First-principles data

LAK predicts that SnSiS2Te2 (P21) (remark: doubtful: it includes the strain energy of another functional's geometry) has an energy of mixing ΔE_mix (reference states: SiSTe and SnSTe, both in space group P21/c) of -3.508 meV/atom.